Computed values

Crystal, Symmetry, Case, Theory, Result
BeP2N4, I-42d, -, r2SCAN, density ρ 3.54 g cm⁻³; E_hull (compound itself excluded from the hull) 130 meV/atom; cohesive energy 4.97 eV/atom
PF3, R3m, -, HSE06+D3, calculated minimum direct band gap 7.47 eV; density ρ 1.38 g cm⁻³; E_hull (compound itself excluded from the hull) 45 meV/atom
tetragonal VTc4Si3, "I4/mcm, no. 140", -, r2SCAN, V/N 13.1 Å3/atom
SiP, P-3c1, carriers: electrons, HSE06, "HSE06 electron effective mass along the lightest direction 0.25 m_0; maximum eigenvalue of the electron effective mass tensor at the HSE06 level 45.73 m_0; assured DOS mass m_d* for electrons from HSE06 3.61 m_0; N_v*K* (electrons, HSE06) 30.5; assured HSE06 conduction-band complexity factor 30.5; smallest HSE06 direct gap between the first and second conduction bands near the band edge 0.00 eV"
TiV2O7, P21/c, temperature: 300, r2SCAN+U, "maximum directional κ_L at 300 K from the r2SCAN+U phonon Boltzmann transport equation 2.29 W/(m·K); κ_l,avg (300 K, isotopically pure, BTE, r²SCAN+U) 1.69 W/(m·K); relative weight of four-phonon processes in the scattering of heat-conducting phonons at 300 K (r2SCAN+U Boltzmann transport) 27.8 %; Λ_50 (r2SCAN+U phonon BTE, 300 K) 5.9 nm; κ_L along a at 300 K (BTE, r2SCAN+U) 1.62 W/(m·K); κ_lat,b (300 K, BTE, r²SCAN+U) 1.46 W/(m·K)"
monoclinic CdGaF5, "C2/c, no. 15", carriers: electrons, "HSE06 with spin-orbit coupling where it matters, over all directions", CBM effective mass 0.46 m_0
MgNiGa2Al11, I4mm, -, r2SCAN, V/N 15.7 Å3/atom
rhombohedral Pb3Ge10Te10S3, "R3, no. 146", temperature: 300, "Boltzmann equation in PET-MAD, on a structure that the potential relaxed and DFT didn't", "average lattice thermal conductivity at 300 K from the Boltzmann transport equation with a machine-learned potential 0.83 W/(m·K); maximum directional lattice thermal conductivity κ_lat at T = 300 K (BTE with MLIP force constants) 1.00 W/(m·K); lattice thermal conductivity along the least conductive direction at 300 K (BTE, machine-learned potential) 0.49 W/(m·K); κ_L anisotropy (max/min) at 300 K from the phonon BTE with an ML potential 2.04; average isotopically pure lattice thermal conductivity at 300 K (BTE, machine-learning potential) 0.83 W/(m·K); phonon ⟨Γ/ω⟩ at 300 K (MLIP, BTE) 2.73 %"